DFT results

formula & system & theory & remark & Ga 2p binding energy relative to the average for gallium in the defect-free film [eV] \\
\hline
InGaZnO4 with an amorphous structure & Ga atom (neighbours O at 1.88, 1.90 and 1.90 Å; H at 1.53 Å; nearest metal Ga at 3.20 Å; 1.53 Å from the defect) at an O vacancy holding one H (charge -1; as H on metal; the missing O was bonded to 1 In, 1 Ga and 1 Zn; nearest metals In at 1.9 Å, Ga at 2.1 Å, Zn at 2.1 Å, Ga at 2.8 Å and Ga at 3.2 Å) & r2SCAN ΔSCF & not checked against measurements; a learned potential made the glass; it may ionize in a larger cell; metals trap two of the electrons, and in HSE06 such forms are almost never as stable as charge +1; without the cell's charged background, about 0.2 eV higher per unit of positive charge & 0.01 \\